A freestanding sheet of WSSe (R3m) (2 ML) was studied in LDA+SOC (remark: doubtful), where its ionization potential equals 5.80 eV. Within PET-OMAD-S (machine-learned potential), Ge3Si3N8 (R-3m) is found to have a modulus of rigidity (Hill average) of 210.9 GPa, an E_VRH of 501.1 GPa, a C11 of 588.4 GPa, a C12 of 143.0 GPa, a C13 of 80.21 GPa and a C33 of 626.0 GPa.